Calculated properties

We ran DFT-LDA on Na₃O₄W (space group #121) (remark: doubtful: a missing or small moment may come from starting with too little spin, or none) and found that its DOS within ~0.2 eV of EF is 0.456 states/eV per atom. When IAtCl2 (space group P-1) is calculated with rVV10, the bulk elastic modulus is 14 GPa. We ran r²SCAN+rVV10 on Cl₆CoNi (space group #162) (+1% uniaxial strain along [0001]) and found that its spin polarization P close to the Fermi level is 99.12 % and its largest atomic spin magnetic moment is 1.025 Bohr magnetons. When Cu₃SbTe₄ (space group #215) is calculated with MACE-MPA-0 (machine-learned potential), the bulk elastic modulus is 45 GPa. When AlBLi₂Se₄ (space group #82) is calculated with r2SCAN meta-GGA, the lowest Γ-point phonon frequency excluding acoustic modes (imaginary reported as negative) is 84.03 1/cm. When As₄Bi₄GaIn₇ (space group #6) (+1% uniaxial strain along [010]) is calculated with DFT (PBEsol), the E_strained − E_unstrained is 0.371 meV/atom and the uniaxial stress σ (positive in tension) is 0.361 GPa. We ran DFT (PBEsol) on BaMnP₂V (space group #119) (remark: doubtful) and found that its volume per atom is 18.7 A^3/atom. We ran DFT (PBEsol) on YSc2In2N5 (space group R3m) (+2.25% uniaxial strain along [0001], other dimensions held) and found that its conduction-band effective mass is 0.53 mₑ. We ran r2SCAN meta-GGA on IrSb₂ (space group #225) and found that its density is 10.78 g/cm^3, its mean nearest-neighbour (NN) spacing is 2.794 Å, its length of lattice vector a is 6.452 Å and its average Sb-site bond length (4 nearest neighbors) is 2.794 Å. Experimentally, IrSb2 (arsenopyrite, P21/c) has a density of 11.17 g/cm³ (298 K). When O₇TaY₃ (space group #63) (-1% biaxial strain in the (010) plane) is calculated with r2SCAN meta-GGA, the harmonic mean of the directional hole effective masses is 1.746 mₑ, the E_strained − E_unstrained is 3.042 meV/atom and the half-trace of the in-plane stress tensor (compression negative) is -3.463 GPa. We ran r2SCAN meta-GGA on Hf2Zr3N4 (space group P-3m1) (-1.5% biaxial strain in the (0001) plane) and found that its volume per atom is 12.9 A^3/atom. We ran MS2 on Ba₃O₅Pb (space group #215) (remark: doubtful) and found that its harmonic mean of the directional hole effective masses is 1.159 mₑ. When CsI₂O₆Rb (space group #6) (on the lattice of CsKI2O6) is calculated with DD-RSH-CAM, the calculated band gap is 5.69 eV. We ran mBEEF on AlCo₈ (space group #139) (spins alternating (001) planes) (remark: doubtful: it includes the strain energy of another functional's geometry) and found that its E − E(FM start) is 351.1 meV per Co atom. When Cr₈Ru (space group #139) is calculated with PET-OMat-S (machine-learned potential), the formation energy per atom is 0.05 eV atom⁻¹. We ran HSE06 hybrid DFT on Co₂Fe₄NiPd (space group #38) (remark: doubtful: it includes the strain energy of another functional's geometry) and found that its formation energy per atom is -0.16 eV atom⁻¹. We ran GLLB-SC on Ca2TiO4 (space group I4/mmm) and found that its harmonic mean of the directional hole effective masses is 1.641 mₑ. We ran PET-OMAD-S (machine-learned potential) on PbPd₅Sn (space group #123) and found that its volume per atom is 17.5 A^3/atom. We ran mBEEF on Ce₂FeRuSi₂ (space group #115) (remark: doubtful) and found that its magnetic moment is 0.25 μB/atom. We ran HSE06 hybrid DFT on Cd₂HgMgTe₄ (space group #8) and found that its conduction-band effective mass is 0.10 mₑ. When Co5Al (space group P-62m) (+2% biaxial strain in the (0001) plane, other dimensions held) is calculated with DFT (PBEsol), the E_strained − E_unstrained is 12.31 meV/atom and the half-trace of the in-plane stress tensor (compression negative) is 9.073 GPa. We ran HSE06 hybrid DFT on Al₂BP₄Sc (space group #44) and found that its DOS within ~0.2 eV of EF is 0.159 states/eV per atom. When CrFeV₂ (space group #225) is calculated with HSE06 hybrid DFT, the DOS within ~0.2 eV of EF is 0.222 states/eV per atom and the Fermi velocity averaged over the Fermi surface is 4.290 10⁵ m/s. When HfNi₇ (space group #187) is calculated with PET-OMat-S (machine-learned potential), the lowest Γ-point phonon frequency excluding acoustic modes (imaginary reported as negative) is 98.83 1/cm. When Hf3PtSe8 (space group P-1) (P-1 order) is calculated with DFT-LDA (remark: doubtful: it includes the strain energy of another functional's geometry), the total energy with respect to the C2/m-ordered phase is 25.95 meV/atom. When Ga2TeS (space group P4/mmm) is calculated with DFT-LDA, the DOS within ~0.2 eV of EF is 0.355 states/eV per atom and the Fermi velocity averaged over the Fermi surface is 8.847 10⁵ m/s. We ran DFT (PBEsol) on Na6CdSn2 (space group C2/m) (at 4 GPa) and found that its calculated band gap is 0.00 eV. We ran SevenNet-l3i5+D3(BJ) (machine-learned potential) on Te2O2SeS (space group Pm) (+1% biaxial strain in the (001) plane) (remark: doubtful: it relaxed to a cell whose proportions differ from the given one's by over 8%) and found that its volume per atom is 18.0 A^3/atom. When Au₂Co₂O₆Te (space group #12) is calculated with DFT (PBEsol), the DOS within ~0.4 eV of EF is 0.600 states/eV per atom, the spin polarization P close to the Fermi level is -56.41 % and the largest atomic spin magnetic moment is 2.503 Bohr magnetons. When As₂MgSn₂ (space group #166) is calculated with AM05, the stiffness matrix element C33 is 71.16 GPa, the stiffness matrix element C44 is 35.37 GPa, the Poisson's ratio from the Hill-averaged bulk and shear moduli is 0.260, the polycrystalline longitudinal sound velocity is 4.035 km s⁻¹, the isotropic aggregate VS is 2.298 km s⁻¹ and the Debye temperature from elastic wave velocities is 262.9 K. We ran DFT-LDA on C₁₂H₁₆Cl₂AuN₄O₈ (space group #2) (remark: doubtful: it includes the strain energy of another functional's geometry) and found that its formation energy per atom is -0.24 eV atom⁻¹. When RbKC2 (space group Cc) is calculated with HSE06 hybrid DFT, the volume per atom is 27.9 A^3/atom.